Within r2SCAN+rVV10, the band of the bend of SiH bonded to three Si (2 modes per cell) at the reacting site after the step SiH3* → SiH* + H2(g) (at two bonded surface atoms (Si-SiH3 and Si-H)) on H/Si(110) (H-capped everywhere but the reacting site) (1.3 nm² supercell) (remark: the product may have lower forms) is found to have a harmonic wavenumber (intensity-weighted mean) of 630 cm-1 and a harmonic wavenumber with D in place of H of 469 cm-1.
The O atom (of those within 4 Å) whose 1s level changes most at an O vacancy (charge +2) in am-InGaZnO₄ was studied in LAK ΔSCF on r2SCAN geometries (remark: not checked against measurements; a learned potential made the glass; without the cell's charged background, about 0.2 eV higher per unit of positive charge; some sites include a lasting rearrangement of the glass), where its core-level O 1s binding-energy shift (relative to its element's mean in the defect-free film, mean over the 6 sites where it's bonded to 3 In and 1 Ga) equals 0.23 eV, its core-level O 1s binding-energy shift (relative to its element's mean in the defect-free film, mean over the 4 sites where it's bonded to 3 In and 1 Zn) equals 0.21 eV, its core-level O 1s binding-energy shift (relative to its element's mean in the defect-free film, mean over the 6 sites where it's bonded to 1 In and 2 Ga) equals 0.58 eV, its core-level O 1s binding-energy shift (relative to its element's mean in the defect-free film, mean over the 6 sites where it's bonded to 1 In, 1 Ga and 1 Zn) equals 0.35 eV, its core-level O 1s binding-energy shift (relative to its element's mean in the defect-free film, mean over the 9 sites where it's bonded to 1 In, 1 Ga and 2 Zn) equals 0.64 eV and its core-level O 1s binding-energy shift (relative to its element's mean in the defect-free film, mean over the 3 sites where it's bonded to 1 In and 2 Zn) equals -0.11 eV.
the aqueous cleavage of the Si-O bond of Si(OH)2-O in the ring Si(OH)2O(SiH2O)4 (a cluster model of SiO2) by water (helped by H3PO4) (3 further explicit waters, etchant at 1 mol/L, associative path) was studied in LC-ωPBE-D3(BJ)/SMD//B3LYP-D4 (remark: this method missed its lab check; in ωB97M-V/SMD it lies below a neighboring minimum, so is no barrier from that side), where its Gibbs energy of the second transition state relative to the separated reactants (H transfer, 25 °C) equals 79.0 kJ/mol.
Within harmonic transition-state theory on optB88-vdW//rev-vdW-DF2, the reaction Ni(CH2CHCH2)(Cp)* → Ni(cyclo[CCHCHCHCH])(CH2CHCH2)* + H* on Al/Ni-terminated NiAl(110) precovered with 2.1 CH2CHCH2 per nm² (0.94 nm² surface supercell) (remark: the same calculation in rev-vdW-DF2 missed its lab check on clean surfaces' barriers; may be too fast, as any rise to the separated fragments isn't counted) is found to have a log10 of the forward rate constant in s⁻¹ (200 °C) of 0.8, a log10 of the forward rate constant in s⁻¹ (300 °C) of 2.9, a log10 of the forward rate constant in s⁻¹ (400 °C) of 4.4 and a log10 of the reaction probability per collision from the gas (300 °C, if the layer doesn't block it) of -7.0.
adsorbed HCl on a-Si₂N₂O with coverages of 1.7 nm⁻² NH₂, 3.4 nm⁻² OH and 3.4 nm⁻² NH (0.85 intact molecules per nm²) was studied in rev-vdW-DF2//r2SCAN+rVV10 (remark: not checked against measurements; one small patch, and a learned potential made the glass; the surface is metastable, as it has a lower form; at best metastable, as a reacted form is lower in r2SCAN+rVV10), where its adsorption energy (negative if bound) equals -0.57 eV.
Within DFT (r2SCAN), a Zn atom (bonded to 4 O; 1.82 Å from the defect) at an O vacancy (charge 0; the missing O was bonded to 3 In and 1 Zn; nearest metals In at 1.8 Å, Zn at 1.8 Å, In at 2.5 Å, In at 3.1 Å and Zn at 3.6 Å) in amorphous phase of In-Ga-Zn-O with 4:2:3 cation stoichiometry (remark: not checked against measurements; a learned potential made the glass; with the core hole its sign may differ) is found to have an initial-state Zn 1s binding-energy shift (relative to its element's mean in the defect-free film) of 0.89 eV and an initial-state Zn 1s binding-energy shift (relative to the same atom without the defect) of 0.51 eV.
A Si atom (in Br3Si; bonded to 3 Br, and to Si of the surface) of reacted SiBr4 (split into Br3Si (on Ni and Si) and Br (on Si)) on clean NiSi(010) (Pnma setting, b the shortest axis) (θ = 0.89 nm⁻²) was studied in r2SCAN on r2SCAN+rVV10 geometries (remark: the thin slab distorts; the surface is metastable, as it has a lower form; other products may be lower), where its Bader charge of Si (ground state) equals 1.53 e, its Bader charge of Si (with the core hole, counting its charge) equals 0.60 e and its adsorbate's gain of Bader electrons with the core hole (which overstates the charge transfer) equals 0.86.
a (110) superlattice of rutile TiO2 and HfO2 (1 and 1 cation planes in turn, stress-free, space group Pm, the ideal rutile cell's axes a ≤ b) was studied in DFT (LDA) (remark: the same calculation in PBEsol on the r2SCAN+rVV10 structure missed its lab check), where its optical permittivity along a equals 5.49, its optical permittivity along b equals 5.49 and its optical permittivity along c equals 6.38.
loss of a neutral Sb atom on electron ionization of gaseous Sb(SiH₃) to leave SiH₃⁺ and 2 free electrons was studied in B2GP-PLYP-D3(BJ)//ωB97X-D3(BJ) (remark: not checked against measurements), where its thermochemical threshold energy at 0 K equals 10.20 eV.
the gas-phase dissociative ionization e⁻ + Ru(allyl)I(CO)2 → Ru(allyl)(CO)2⁺ + I + 2 e⁻ was studied in PBE0-D3(BJ)//ωB97X-D3(BJ) (remark: not checked against measurements), where its thermochemical threshold energy at 0 K equals 9.47 eV.
gaseous Hf(NEtMe)2⁻ (anion of: bis(ethylmethylamido)hafnium) was studied in ωB97M-V//ωB97X-D3(BJ) (remark: more diffuse functions might bind the anion more), where its ground-state spin multiplicity equals 2.
a free pair of neutral aluminum and molybdenum atoms (lowest unrestricted SCF solution located) was studied in scalar-relativistic r2SCAN, where its net number of unpaired spins (1.2 Å apart) equals 3, its net number of unpaired spins (1.3 Å apart) equals 3, its net number of unpaired spins (1.4 Å apart) equals 3, its net number of unpaired spins (1.5 Å apart) equals 3, its net number of unpaired spins (1.6 Å apart) equals 3 and its net number of unpaired spins (1.8 Å apart) equals 3.
Within r2SCAN+rVV10, the removal of one surface atom as GaCl3(g) on initially bare GaAs(110), after adsorbing 8.9 Cl per nm² (1.35 nm² cell) (remark: not checked against measurements; a rebuilt layer, which a real surface needn't reach; an upper bound) is found to have a removal energy (at the easiest site found, with any ligands taken from the surface) of 0.89 eV.
The calcium–hydrogen complex (Ca_Zr–Hᵢ) in m-O₂Zr (charge state -1, C1 symmetry) was studied in DFT (r2SCAN), where its bond length H-O (at the defect) equals 0.990 Å, its distance H···O (to the nearest acceptor that the defect's H faces) equals 1.754 Å and its net spin moment equals 0 μB.
Within r2SCAN on HSE06 geometries, a sulfur atom occupying an oxygen lattice site (S_O) in alpha-quartz O₂Si (spin-1/2 center with charge +1 and roughly C1 symmetry) is found to have a net spin on all the O atoms of 0.22 electrons, a net spin on all the S atoms of 0.79 electrons and a net spin on all the Si atoms of -0.01 electrons.
Within DFT (r2SCAN), the W_Cu–Cl_Cu defect pair in Cu [Fm3̄m, No. 225] (4.55 Å pair in a 108-site cell, parent sites 4.37 Å apart, 2 host atoms common to both first shells) (remark: this method missed its lab check on indium's pairs in Cu and Ag) is found to have a binding energy (positive if they attract) of 0.099 eV.
an isolated pair of neutral Sn and Hf atoms (lowest electronic state found, classical scattering by the repulsive part of the potential, by centre-of-mass energy) was studied in scalar-relativistic MP2 (remark: not checked against measurements), where its momentum-transfer cross section (at 100 eV) equals 5.52 Å².
Within ωB97M-V/SMD//B3LYP-D4, the second transition state in the aqueous cleavage of the Ge-H bond of Ge(SiH3)2F-H (a cluster model of SiGe) by water (3 further explicit waters, in pure water, associative path; at this point: Ge-H breaks and 4 H transfers) is found to have a Ge-H Wiberg bond order (bond to the leaving group) of 0.43, an intrinsic atomic orbital charge on the central Ge of 0.74 e and an intrinsic atomic orbital charge on the leaving H of -0.28 e.
the gas-phase conversion of SnCl₄ to Sn(CH₃O)Cl₃ via protonolysis by CH₃OH with release of HCl was studied in PW6B95-D3(BJ)//ωB97X-D3(BJ), where its reaction enthalpy at 298 K equals 53.6 kJ/mol.
antimony replacing one host atom in the outermost plane of the ruthenium (101̄0) surface was studied in RPBE on rescaled rev-vdW-DF2 geometries (remark: the same calculation in rev-vdW-DF2 missed its lab check on pure metals), where its substitution energy (Sb taken from gaseous SbH3 minus 3/2 H2, Ru returned to solid Ru) equals -2.80 eV and its segregation energy (from the like site 4.6 Å deep, negative if this site is favored) equals -2.77 eV.
Within optB88-vdW//rev-vdW-DF2, the reaction CHCN* → CH* + CN* on W(110) (remark: not checked against measurements) is found to have a reaction energy (each species adsorbed separately) of -1.31 eV.
Within DFT (r2SCAN), an H atom (no metal; nearest O at 2.31 and 2.46 Å) with the most spin in its sphere at an O vacancy holding two H (charge +1; as unbonded H and H on metal; the missing O was bonded to 3 Ga; nearest metals Ga at 1.7 Å, Ga at 2.1 Å, Ga at 2.5 Å, Ga at 3.0 Å and Ga at 3.4 Å) in amorphous Ga-Zn-O with Ga:Zn = 5:1 (remark: a learned potential made the glass; this form is never the stable one in HSE06) is found to have an isotropic ¹H hyperfine coupling of 1272 MHz, a principal ¹H hyperfine value (smallest in size) of 1267 MHz, a principal ¹H hyperfine value (middle in size) of 1273 MHz and a principal ¹H hyperfine value (largest in size) of 1276 MHz.
A Ga atom (bonded to 4 O; 3.59 Å from the defect) at an O vacancy holding one H (charge -1; as H on metal; the missing O was bonded to 3 Ga; nearest metals Ga at 1.1 Å, Ga at 1.6 Å, Ga at 2.5 Å, Ga at 3.1 Å and Ga at 3.4 Å) in amorphous Ga2O3 was studied in LAK on r2SCAN geometries (remark: such values missed their lab check; a learned potential made the glass; metals trap two of the electrons, and in HSE06 such forms are almost never as stable as charge +1), where its quadrupole coupling C_Q of ⁷¹Ga equals 16.4 MHz.
Within DFT (PBEsol), diffusion of the Sc vacancy along the coincidence interface of Al3Sc(111) with Ti-terminated TiN(111) (1:4 supercell match, relative rotation 0°, with the strain (-3.4% and -3.4%) applied to TiN) (remark: the same calculation in r2SCAN missed its lab check; an idealized interface) is found to have a migration barrier (along [10-1]) of 2.24 eV, a migration barrier (along [-12-1]) of 2.24 eV, a migration barrier in the easiest direction minus the bulk's of -1.28 eV and a migration barrier in the easiest direction minus the bulk's, plus the segregation energy of -1.20 eV.